- trigonal ordered Hf0.5Ti1.5SnC [P3m1, no. 156]: r2SCAN atomic volume 15.5 Å³ per atom